Simulation summary

single-silanol-terminated (101) surface of α-cristobalite SiO2 with a hydroxyl density of 4.9 nm⁻², etch step (*O)3SnF + HF(g) → (*O)2SnF2···*OH (HF adding across the Sn-O back bond; Sn in place of the reacting Si atom), A_cell = 1.63 nm² / r2SCAN+rVV10 (remark: charges from the smooth valence density) / transition-state Bader charge summed over all atoms of the incoming gas: -0.03 e / sum of the Bader charges of the atoms from the gas phase (products adsorbed): 0.00 e